[DFT (r2SCAN)] Mo5W3 [Pmm2], Nb substituting for Mo (site 3 of 5), site fraction 1/20: lattice constant a = 3.160 Å, lattice constant b = 4.473 Å, lattice constant c = 8.947 Å, mean distance from the doped site to its 8 nearest neighbours = 2.755 Å, change in volume per atom = 0.395 %